DFT results

crystal; symmetry; theory; result
AgNbSe2; P63/mmc; DFT-PBE; total magnetic moment per atom 0.00 μ_B/atom
cesium tetrafluoroargentate(III); P-62m, no. 189; DFT (r2SCAN); "highest magnetic moment on any atom 0.71 Bohr magnetons; magnetization 0.00 T; FM stabilisation energy against the most favourable competing order -62 meV per magnetic atom"